When NbTaAlScO$_{8}$ (space group Cm) is calculated with r2SCAN meta-GGA, the energy of mixing from Al2TaNbO8 and Sc2TaNbO8 in the Cm structure is 33.88 meV/atom.